Calculated properties

reaction MoO2(acac)2* → MoO2(CH3C(O)CC(CH3)O)(acac)* + H* on Mo(110), acac: acetylacetonate / harmonic transition-state theory on rev-vdW-DF2 (remark: this method missed its lab check on barriers; close to its periodic image, so may depend on the cell's size) / log10 of the backward rate constant in s⁻¹ (300 °C, per site at unit coverages): -1.9